hexagonal-diamond Ge, (11-20) facet, slab thickness 8.1 Å, H-passivated by GGA-PBEsol (remark: doubtful: it includes the strain energy of another functional's geometry) → surface energy relative to the bulk and H2 molecules 0.322 J/m²
diamond cubic Si in Fd-3m, (110) facet, slab thickness 5.8 Å, H-passivated by SevenNet-0 (machine-learned potential) → surface energy relative to the bulk and H2 molecules -0.024 J/m²
SiSn in Cm, (010) facet, slab thickness 8.4 Å, H-passivated by PET-MAD-S 1.6 (machine-learned potential) → surface energy relative to the bulk and H2 molecules 0.326 J/m²
3C-SiC in F-43m, (110) facet, slab thickness 15.5 Å, H-passivated by r²SCAN (remark: doubtful: it includes the strain energy of another functional's geometry) → surface energy relative to the bulk and H2 molecules -0.043 J/m²
zinc-blende SiGe in F-43m, (110) surface, 7.9 Å film, hydrogen-capped by GGA-PBE (remark: doubtful: it includes the strain energy of another functional's geometry) → surface energy relative to the bulk and H2 molecules 0.239 J/m²
zinc-blende SnGe, (110) facet, slab thickness 4.3 Å, H-passivated by MACE-MPA-0 (machine-learned potential) → surface energy relative to the bulk and H2 molecules 0.350 J/m²
SnSi₂ in I-4m2, (100) facet, slab thickness 8.3 Å, H-passivated by PET-OMat-S (machine-learned potential) → surface energy relative to the bulk and H2 molecules 0.132 J/m²
Ge₃Si in P3m1, (11-20) facet, slab thickness 12.0 Å, H-passivated by GGA-PBE → surface energy relative to the bulk and H2 molecules 0.298 J/m²
SnSi₂Ge₃ in I-4m2, (100) facet, slab thickness 8.1 Å, H-passivated by optB86b-vdW (remark: doubtful: it includes the strain energy of another functional's geometry) → surface energy relative to the bulk and H2 molecules 0.442 J/m²
lonsdaleite (C), (0001) facet, slab thickness 8.3 Å, H-passivated by LDA (remark: doubtful: it includes the strain energy of another functional's geometry) → surface energy relative to the bulk and H2 molecules -1.125 J/m²
SnGeSi in C2/m, (001) surface, 10.6 Å film, hydrogen-capped by GGA-PBEsol → surface energy relative to the bulk and H2 molecules 0.566 J/m²
Ge3Sn in P3m1, (11-20) surface, 4.2 Å film, hydrogen-capped by r²SCAN → surface energy relative to the bulk and H2 molecules 0.320 J/m²
α-Sn, (111) facet, slab thickness 11.3 Å, H-passivated by GGA-PBEsol → surface energy relative to the bulk and H2 molecules 0.387 J/m²
GeSi₃ in P3m1, (11-20) facet, slab thickness 7.7 Å, H-passivated by PET-OMat-S (machine-learned potential) → surface energy relative to the bulk and H2 molecules 0.121 J/m²